compound & symmetry & case & theory & remark & result \\
\hline
CuZn & Pm-3m & (111) surface, 16.9 Å slab, relaxed in the 1×1 cell, cut between atomic planes 0.84 Å apart, with Zn outermost on one side and Cu on the other, on the side cut with Zn outermost, for the Cu atom 0.70 Å below the outermost atom & DFT-r2SCAN & may depend on the slab's thickness & outward relaxation relative to the bulk-terminated position -0.05 Å; lateral atomic relaxation from the bulk-truncated position 0.00 Å; QTAIM atomic charge -0.32 e; nearest Cu–Zn separation 2.459 Å \\
4H-carborundum & P6$_{3}$mc & Vac$_\text{Si}$-S$_\text{C}$ complex, 4H polytype, charge +1, spin 3/2, on the hexagonal site of Si and the quasi-cubic site of C, about Cs symmetry, nucleus: Si with 4 C at 1.84 to 1.89 Å, 1.84 Å from the atom with the most spin & DD-PBE0 on HSE06 geometries & a state with opposed spins is lower; the ground state is unsure; the isotropic part lacks core polarization & isotropic HFCC of ²⁹Si 10.3 MHz; b(²⁹Si) (A∥ = a + 2b) 0.23 MHz \\